Computed values

Rb2AgLuF6 (space group Fm-3m); SCAN+rVV10; volume 18 Å³/atom
Sn7S5SeTe (space group R3m); PBEsol; volume 25 Å³/atom
La2STeH2 (space group P-3m1); HSE06 (remark: doubtful); calculated band gap 2.5 eV
UZn2Ge2 (space group I4/mmm); SevenNet-0 (machine-learned potential); volume 19 Å³/atom